DFT results

compound  system  theory  remark  result
fluorinated β-Ga2O3(010), with 2.9 terminal F and 8.7 bridging F per nm²  etch step *GaF3 + HF(g) → *GaF3-F + H (on 1 O) (HF splitting its H-F bond), 1.37 nm² supercell  HSE06-D3(BJ)//r²SCAN+rVV10  not checked against measurements; the surface is metastable, as it has a lower form  forward barrier from the adsorbed state 1.10 eV; transition-state energy minus the sum of the isolated reactant energies -0.08 eV; reverse barrier height 0.71 eV
non-crystalline In–Ga–Zn oxide with [In]:[Ga]:[Zn] = 1:3:2  O atom (bonded to 1 In and 3 Zn at 1.94 to 2.17 Å), quenched, defect-free, sample ID 1  r²SCAN with semicore states  such values missed their lab check; a learned potential made the glass  ¹⁷O quadrupolar coupling constant C_Q 1.47 MHz
4H-SiC  V_C-H_i, 4H polytype, charge 0, spin 1/2, on the quasi-cubic site of C, about Cs symmetry, nucleus: H with 2 Si at 1.56 to 1.75 Å, part of the defect, 1.75 Å from the atom with the most spin  HSE  -  isotropic hyperfine constant a of the ¹H nucleus -62.0 MHz; axial component b of the ¹H hyperfine tensor (with A∥ = a + 2b) 21.0 MHz; site spin magnetisation (Voronoi-cell integration) 0.150 electrons; site-projected net spin of s character (PAW sphere) -0.015 electrons; l = 1 component of the spin population in the atom's PAW sphere 0.011 electrons
bare W(100)  one impact of a neutral 15 eV He atom, incident along the normal, on a line that passes 1.46 Å from W at the top and 1.59 Å from W at the top, slab at 0 K, at the moment of the greatest force on the projectile  r²SCAN  not checked against measurements; one trajectory, not a mean  potential energy with respect to the substrate at rest and the projectile at infinite separation 13.25 eV
dissociation of adsorbed CO2 into adsorbed CO and O on O-precovered Rh(211) (15.0 O atoms per nm²)  1.07 nm² surface supercell  RPBE//rev-vdW-DF2  the barrier may be too high, as the path starts above the reactants' lowest state; the layer rearranges into a higher form than its reference, and a lower one may exist; the search may have missed a lower arrangement of the layer  apparent activation barrier, referenced to the gas-phase reactant 3.30 eV
an antiparallel bilayer of GaSe midway between AbbA BaaB and AbbA CbbC stacking  sites lettered from the bottom, anions in capitals  DFT-LDA  not checked against measurements  energy relative to AbbA BaaB stacking 14.25 meV per unit cell; perpendicular distance between facing atomic planes of neighbouring layers 3.246 Å
non-crystalline In–Ga–Zn oxide with [In]:[Ga]:[Zn] = 10:1:1  O atom (bonded to 3 In at 2.09 to 2.30 Å), quenched, defect-free, sample ID 4  HSE06 on r²SCAN geometries  such values missed their lab check; a learned potential made the glass  ¹⁷O quadrupolar coupling constant C_Q 5.31 MHz
polar dissociation of an isolated WF3(NH2) molecule to WF3⁺ and NH2⁻ by electron impact  -  PBE0-D3(BJ)//ωB97X-D3(BJ)  not checked against measurements; a ground state's spin is unsure  Eth (thermochemical, 0 K) 11.53 eV